Calculated properties

monoclinic Ba4La2RuSbO12 [C2/m, monoclinic] by r2SCAN => one-dimensional r.m.s. amplitude of vibration of barium atoms at 298 K 0.098 Å, one-dimensional r.m.s. amplitude of vibration of lanthanum atoms at 298 K 0.069 Å, one-dimensional r.m.s. amplitude of vibration of ruthenium atoms at 298 K 0.059 Å, one-dimensional r.m.s. amplitude of vibration of antimony atoms at 298 K 0.058 Å, one-dimensional r.m.s. amplitude of vibration of oxygen atoms at 298 K 0.115 Å
monoclinic AgZnInTe3 [Cm, monoclinic] by r2SCAN and r2SCAN+rVV10 => static k value 12
orthorhombic GdCuO3 [Pnma, orthorhombic], at 600 K by r2SCAN => κ_L,a 3.0 W/(m·K), lattice thermal conductivity along the b axis 6.5 W/(m·K), phonon thermal conductivity parallel to c 3.9 W/(m·K)
Li2MnP4O12 [Pnma] by r2SCAN+U and HSE06 (remark: has imaginary modes) => electronic dielectric constant 2.51, optical index n 1.58, refractive index anisotropy (Δn) 0.012, reflectance in the transparent region below the gap 0.051, electronic polarisability 17.7 Å³ per formula unit, ω_LO,max 1344 cm-1
NiAs-type CuSn by r2SCAN => axial strain ε_a (%) at a volume strain of 1% 0.34, percent c-axis strain at 1% volumetric strain 0.33
tetragonal GaZrMoO6 [P4_2nm, tetragonal] by r2SCAN+U and HSE06 => maximum TSM electromechanical coupling k² 5.7 %, maximum e_31,f 3.63 C/m2, (e_31,f²/ε)_max 12.9 GPa
tetragonal ordered Mg0.5Zn0.5O [I-42d, tetragonal], free holes by r2SCAN + spin-orbit coupling => S (300 K, doping 1e+18 cm⁻³) 709 μV/K, S (300 K, doping 1e+19 cm⁻³) 512 μV/K, S (300 K, doping 1e+20 cm⁻³) 322 μV/K, S (300 K, doping 1e+21 cm⁻³) 164 μV/K
rhombohedral CaNi(CO3)2 [R-3, rhombohedral] by r2SCAN+U => high-frequency edge of the phonon DOS 1559 cm-1, highest zone-centre LO frequency 1559 cm-1, average phonon frequency 563 cm-1, Debye temperature from the mean phonon frequency 1079 K, maximum phonon gap 310 cm-1, zero-point energy 104.6 meV per atom
monoclinic Na2Ca3Si3O10 [C2/c, monoclinic] by r2SCAN => average self-force constant of Na 60 N/m, average self-force constant of Ca 144 N/m, average self-force constant of Si 739 N/m, average self-force constant of O 288 N/m
tetragonal CuHg2GaS4 [I-4, tetragonal], negative charge carriers (e⁻) by HSE06 + spin-orbit coupling => S (300 K, doping 1e+18 cm⁻³) -223 μV/K, S (300 K, doping 1e+19 cm⁻³) -78 μV/K, S (300 K, doping 1e+20 cm⁻³) -23 μV/K
K2LiAlP2 [Ibam] by HSE06 => electronic dielectric constant 5.23, optical index n 2.29, refractive index anisotropy (Δn) 0.274, reflectance in the transparent region below the gap 0.153, electronic polarisability 19.3 Å³ per formula unit
cubic Zn4OS3 [P-43m, cubic] by r2SCAN + spin-orbit coupling => intrinsic electron or hole concentration at 900 K 4.8e+15 per cm³
tetragonal SrAgSF [P4/nmm, tetragonal] by r2SCAN => position of the strongest Raman peak 57 cm-1, percent area of the most intense Raman band 48, absolute Raman scattering efficiency of the strongest line 340 ×10⁻⁹ per cm per sr, spectrally integrated Raman efficiency (all bands) 720 ×10⁻⁹ per cm per sr, Tr(ε_∞)/3 4.68
tetragonal Ag6SiO4(SeO4) [I4_1/amd, tetragonal] by r2SCAN (remark: may be too low, without LO-TO splitting) => high-frequency edge of the phonon DOS 893 cm-1
orthorhombic Cd4OS3 [Pmn2_1, orthorhombic] by r2SCAN => high-frequency edge of the phonon DOS 433 cm-1, highest zone-centre LO frequency 433 cm-1, average phonon frequency 192 cm-1, Debye temperature from the mean phonon frequency 369 K, maximum phonon gap 97 cm-1, zero-point energy 35.7 meV per atom
tetragonal HfFe4Al8 [I4/mmm, tetragonal] by PBEsol => plasma frequency of the majority-spin carriers 2.6 eV, majority-spin electronic density of states N_↑(E_F) 0.17 per eV per atom, electron-phonon coupling strength in the majority-spin channel 0.18, majority-spin transport electron-phonon coupling constant 0.18, spin-resolved plasma frequency (minority channel) 2.1 eV, N(E_F) for minority spin 0.33 per eV per atom